crystal	space group	case	experiment	method	remark	result
WMoO5 (tungsten molybdenum oxide)	Amm2	(010) facet, film thickness 5.6 Å	-	vdW-DF2	doubtful: it includes the strain energy of another functional's geometry	specific surface energy 0.82 J/m2
WMoO6 (tungsten molybdenum oxide)	P4mm	point defect v_O⁰ (next to 1 Mo), 32 atoms per supercell	-	r²SCAN	-	avg. 1NN radial relaxation around the defect (+ outward, − inward) 0.477 Å; largest atomic shift in the host crystal 0.477 Å
Y3TaO7	Cmcm	-	-	PBEsol0	-	calculated band gap Eg 5.69 eV
SnGeSiN4(100)	P21/m	film thickness 14.2 Å	-	GGA-PBE	doubtful: it includes the strain energy of another functional's geometry	specific surface energy 1.75 J/m2
KNaTe (potassium sodium telluride)	Pnma	-	-	MS2	doubtful: it includes the strain energy of another functional's geometry	heat of formation -1.06 eV atom⁻¹
InAlGa2As3Sb	Cm	-	-	HSE	doubtful: it includes the strain energy of another functional's geometry	energy relative to the composition-weighted average of InGa3As3Sb and InAl3As3Sb in their Cm forms 10.31 meV per atom
diamond (C)	-	(110) facet, H-passivated thin film, t = 15.1 Å	-	HSE06@PBE	-	IP 3.54 eV
K4Se3S3	P1	-	-	HSE06+D3(BJ)	-	calculated band gap Eg 1.87 eV
Sn2SiGe3(11-20)	P3m1	H-passivated thin film, t = 4.2 Å	-	PET-MAD-S 1.6 (machine-learned potential)	-	surface energy referenced to the bulk and molecular H2 0.412 J/m2
InSbSe3	R3m	nanosheet, layer number N = 1	-	r2SCAN+D3(BJ)	doubtful	IP 6.05 eV
GeSb2Se4	-	point defect Bi_Se (next to 3 Ge) in a sheet, sublattice concentration 1/16	-	GGA-PBEsol	doubtful	workfunction 4.84 eV
MgZnO2 (magnesium zinc oxide)	P3m1	point defect N_O (next to 3 Mg and 1 Zn), biaxial ε∥ = +0.8% on (0001), 8.33% N	-	GGA-PBE	-	a-axis length 3.326 Å; cell parameter along the c axis 5.216 Å; mean distance between the dopant and its 4 nearest neighbours 2.034 Å; volume change per atom 1.011 %
intermetallic PtNi6(100)	C2/m	film thickness 5.0 Å	-	DFT-LDA	-	mean nearest-neighbor separation 2.377 Å; z_max − z_min of the slab's atomic positions 4.193 Å; separation of the closest pair of atoms 2.346 Å
In2PSb	R3m	Mg substituting for In (next to 1 P and 3 Sb), 1 in 14	-	GGA-PBEsol	-	energy of substitution -0.12 eV
Mg2In3AlO8 (magnesium indium aluminum oxide)	R-3m	point defect In_Mg⁰, 28 atoms per supercell	-	GGA-PBEsol	-	avg. 1NN radial relaxation around the defect (+ outward, − inward) 0.073 Å; largest atomic shift in the host crystal 0.081 Å
hexagonal Na3Sb	-	-	band gap 1.1 eV (α)	r²SCAN	-	calculated minimum direct band gap 0.943 eV
CsLaS2 (cesium lanthanum sulfide)	R-3m	point defect P_S, sublattice concentration 1/14	-	MACE-MPA-0 (machine-learned potential)	-	energy of substitution 2.53 eV
TaMo2N3	Pmm2	Nb substituting for Ta, 12.5% Nb	-	GGA-PBE	-	a-axis length 2.903 Å; b-axis length 8.599 Å; cell parameter along the c axis 5.029 Å; mean distance between the dopant and its 6 nearest neighbours 2.211 Å; volume change per atom -0.050 %
θ-Al2Cu(100)	I4/mcm	film thickness 9.1 Å	-	GGA-PBE	-	mean nearest-neighbor separation 2.493 Å; z_max − z_min of the slab's atomic positions 7.280 Å; separation of the closest pair of atoms 2.443 Å
Zn2GaAlIn2O8	C2/m	-	-	MACE-MPA-0+D3(BJ) (machine-learned potential)	-	incompressibility 164 GPa
NaLiTa2O6 (sodium lithium tantalum oxide)	R3	-	-	HSE06@PBE	-	calculated band gap Eg 6.46 eV
intermetallic La3In8Pb	Pmmm	point defect Cd_In (site 3 of 5), x_Cd = 6.25%	-	r²SCAN	-	a-axis length 4.771 Å; b-axis length 4.829 Å; cell parameter along the c axis 14.26 Å; mean distance between the dopant and its 12 nearest neighbours 3.360 Å; volume change per atom -0.253 %
intermetallic PdNi5Al6	C2/m	-	-	GGA-PBEsol	-	volume per atom 12.2 Å³ per atom
RhPtO4	Cmmm	-	-	optB86b-vdW	-	near-Fermi-level density of states (DOS, window half-width ≈ 0.4 eV) 0.600 states/eV per atom
Ta5NbN6 (tantalum niobium nitride)	Pmm2	-	-	rev-vdW-DF2	-	near-Fermi-level density of states (DOS, window half-width ≈ 0.4 eV) 0.075 states/eV per atom
Mo4S6TeSe	-	sheet	-	GFN1-xTB (tight binding)	-	conduction-band effective mass 0.60 m₀
SnSi4C3Ge2	P3m1	(11-20) surface, 3.5 Å film	-	GGA-PBEsol	-	CBM depth below vacuum 4.16 eV
HfSeTe	-	As substituting for Te in a sheet, 14.3% As	-	GGA-PBEsol	-	height difference Δz between the highest and lowest atoms 3.402 Å; mean distance between the dopant and its 3 nearest neighbours 2.631 Å; relative change in area per atom -1.355 %
SnGe5	C2/m	(001) surface, 10.7 Å film, hydrogen-capped	-	GGA-PBE	-	surface energy referenced to the bulk and molecular H2 0.532 J/m2
AlGaHfMoO8	Cm	-	-	HSE06@PBE	-	calculated band gap Eg 3.50 eV
Al2InGa3Sb6 (aluminum indium gallium antimonide)	P31m	-	-	GGA-PBEsol	-	heat of formation -0.10 eV atom⁻¹
1T-PtSe2	P-3m1	point defect Pt_Se⁰, 27 atoms per supercell	-	rev-vdW-DF2	-	near-Fermi-level density of states (DOS, window half-width ≈ 0.4 eV) 0.236 states/eV per atom